Simulation summary

[DFT-r2SCAN] non-crystalline In–Ga–Zn oxide with [In]:[Ga]:[Zn] = 1:3:2, Zn atom (bonded to 4 O; 2.58 Å from the defect) at interstitial H (charge -1; as a hydroxyl; nearest metals Zn at 2.6 Å, In at 2.6 Å, In at 2.7 Å, Ga at 3.0 Å and Ga at 3.1 Å) (remark: such values missed their lab check; a learned potential made the glass; metals trap two of the electrons, and in HSE06 such forms are almost never as stable as charge +1): quadrupole coupling C_Q of ⁶⁷Zn = -27.2 MHz, field-gradient asymmetry η = 0.79